DFT results

Compound; System; Theory; Remark; Result
the transition state of the gas-phase ligand exchange Ni(dmap)2 + AlH3 → NiH(dmap) + AlH2(dmap); "singlet path; dmap: 1-dimethylamino-2-propoxide"; ωB97X-D3(BJ); spin-contaminated; "Al-O distance (forming bond) 1.83 Å; Al-O Mayer bond order (forming bond) 0.67"
transition state of the gas-phase ligand exchange Ir(acac)(CO)2 + AlH(CH3)2 → IrH(CO)2 + Al(acac)(CH3)2; "singlet path, step 2 of 2; acac: acetylacetonate"; ωB97X-D3(BJ); -; "Al-O distance (bond that the reaction forms) 1.87 Å; Al-O Mayer bond order (bond that the reaction forms) 0.83"